Calculated properties

Q: What does GGA-PBEsol give for Al2Ga2SiO8 [C2/m, #12]?
A: The Voigt–Reuss–Hill shear modulus is 90.68 GPa, the isotropic Young's modulus in the Voigt–Reuss–Hill (VRH) scheme is 233.6 GPa, the ν (Hill average) is 0.288, the longitudinal acoustic velocity (polycrystalline average) is 8.325 km/s and the transverse sound velocity v_t of the polycrystalline aggregate is 4.543 km/s.

Q: What does PET-MAD-S 1.6+D3(BJ) (machine-learned potential) give for Zn3Si2GeN6 [P31m]?
A: The Voigt–Reuss–Hill shear modulus is 100.6 GPa, the isotropic Young's modulus in the Voigt–Reuss–Hill (VRH) scheme is 254.6 GPa, the C11 is 326.3 GPa, the C12 is 122.5 GPa, the C13 is 85.29 GPa and the C33 is 395.4 GPa.